LDA predicts that CsZn4BiAs2 (P4/mmm) (at 2 GPa) (remark: without LO-TO splitting) has a top zone-centre optical mode of 224 cm-1.
r²SCAN predicts that La2AlSi (No. 38) (remark: without LO-TO splitting) has a top zone-centre optical mode of 326 cm-1.